DFT results

SnCo3Ge2 in #191, neutral Co-on-Sn antisite defect, 36 atoms per supercell
functional: AM05
density of states within about 0.4 eV of the Fermi energy: 0.719 states/eV per atom
degree of spin polarisation around E_F: -8.60 %
total spin magnetic moment of the cell: 3.969 Bohr magnetons
largest atomic spin magnetic moment: 2.128 Bohr magnetons

Mo15Co in #221
functional: DFT (r2SCAN)
density of states within about 0.4 eV of the Fermi energy: 0.675 states/eV per atom
degree of spin polarisation around E_F: 6.35 %
largest atomic spin magnetic moment: 1.893 Bohr magnetons

Sc2Pd2Pb in #127
functional: mBEEF
density of states within about 0.4 eV of the Fermi energy: 0.523 states/eV per atom

Sn3Ge8Si3 in #1, In substitutional on Si (next to 4 Ge), on 1 of 6 sublattice sites
functional: DFT (r2SCAN)
density of states within about 0.4 eV of the Fermi energy: 0.112 states/eV per atom

Hf2Sn in I4/mcm, Ge substituting for Sn, 1 in 8
functional: DFT-PBEsol
density of states within about 0.4 eV of the Fermi energy: 0.454 states/eV per atom

SrAuP in #187, Ag substitutional on Sr (site 1 of 2), on 1 of 12 sublattice sites
functional: hybrid DFT (HSE06)
density of states within about 0.4 eV of the Fermi energy: 0.083 states/eV per atom

TaMo3S4Se4, sheet
functional: hybrid DFT (HSE06)
density of states within about 0.4 eV of the Fermi energy: 0.195 states/eV per atom

BaPdZnSb2 in #67, P substitutional on Sb (4-fold site), on 1 of 12 sublattice sites
functional: DFT-PBEsol
density of states within about 0.4 eV of the Fermi energy: 0.295 states/eV per atom

Pd3InAs in P1, Hg substituting for In (site 1 of 2), 1 in 6
functional: DFT-PBEsol
density of states within about 0.4 eV of the Fermi energy: 0.396 states/eV per atom

MgRh2Zn3Si2 in #156
functional: BEEF-vdW
density of states within about 0.4 eV of the Fermi energy: 0.218 states/eV per atom

La2Cu3Ga4Al in #115, Y substitutional on La, on 1 of 8 sublattice sites
functional: DFT-PBEsol
density of states within about 0.4 eV of the Fermi energy: 0.453 states/eV per atom

B2 TiRu, Al substitutional on Ru, on 1 of 16 sublattice sites
functional: hybrid DFT (HSE06)
density of states within about 0.4 eV of the Fermi energy: 0.191 states/eV per atom

Y8As4P3S in #166
functional: hybrid DFT (HSE06)
density of states within about 0.4 eV of the Fermi energy: 0.147 states/eV per atom

TiTa5C3 in R3, neutral O interstitial, 36-atom cell
functional: AM05
density of states within about 0.4 eV of the Fermi energy: 0.408 states/eV per atom

HgSn3SbAs in #11
functional: r2SCAN+D3(BJ)-ATM
density of states within about 0.4 eV of the Fermi energy: 0.432 states/eV per atom

Ba3Sr2CaPd3Ag3 in #5
functional: DFT (LDA)
density of states within about 0.4 eV of the Fermi energy: 0.514 states/eV per atom

CaLa2SbN in #123
functional: HSE12
density of states within about 0.4 eV of the Fermi energy: 0.477 states/eV per atom

ScNi2P2 in #164, Ta substitutional on Sc, on 1 of 6 sublattice sites
functional: DFT (r2SCAN)
density of states within about 0.4 eV of the Fermi energy: 0.669 states/eV per atom

Fe6PdNi5 in #65
functional: hybrid DFT (HSE06)
density of states within about 0.4 eV of the Fermi energy: 0.401 states/eV per atom
degree of spin polarisation around E_F: -49.96 %
largest atomic spin magnetic moment: 3.295 Bohr magnetons

Ta2RhAl3 in P63/mmc, Sc substituting for Ta, 1 in 12
functional: hybrid DFT (HSE06)
density of states within about 0.4 eV of the Fermi energy: 0.447 states/eV per atom

TiNbCSn in #187, neutral Sn vacancy (next to 6 Sn and 6 Ti), 32 atoms per supercell
functional: DFT (r2SCAN)
density of states within about 0.4 eV of the Fermi energy: 0.576 states/eV per atom

In3GaBi4 in #215, Ge substitutional on Ga, on 1 of 4 sublattice sites
functional: r2SCAN+SOC
density of states within about 0.4 eV of the Fermi energy: 0.372 states/eV per atom

Sr2AuBi in P4/mmm, neutral Au interstitial, 32-atom cell
functional: DFT-PBEsol
density of states within about 0.4 eV of the Fermi energy: 0.341 states/eV per atom

NbSn2S3Se3 in #156
functional: vdW-DF2
density of states within about 0.4 eV of the Fermi energy: 0.341 states/eV per atom